| Formula | Symmetry | System | Method | Remark | Surface energy per unit area [J/m²] |
|---|---|---|---|---|---|
| CdZnSSe | R3m | (11-20)-oriented surface, 8.2 Å film | MACE-MPA-0 (machine-learned potential) | - | 0.20 |
| Cu2CdSnO4 | C2/m | (010)-oriented surface, 6.5 Å film | optB88-vdW | doubtful: it includes the strain energy of another functional's geometry | 1.03 |